Computed values

Compound, Space group, Case, Functional, Electronic DOS in a window of about ±0.4 eV centered on the Fermi energy [states/eV per atom]
Mg6In2N, No. 225, "neutral indium on the nitrogen site (InN), 72 atoms per supercell", r2SCAN, 0.369
Mg5YPt, Cmcm, "Ca substituting for Mg (10-fold site), 1 in 30", r2SCAN, 0.459
HfTaW2Si4C8, Cm, -, OFR2, 0.320
HfRh3Ge2, No. 194, "neutral hafnium on the rhodium site (HfRh) (14-fold site), 36 atoms per supercell", HSE06, 0.263
AgSnSb, No. 156, -, r2SCAN+rVV10, 0.411
Hf3Zr3ZnBi2, No. 157, -, OFR2, 0.618
BaPd4BiP2, No. 123, "arsenic atom occupying a bismuth lattice site (AsBi), 1 of 4 replaced", r2SCAN, 0.553
Ca2MgAu4Ga3, No. 115, -, mBEEF, 0.421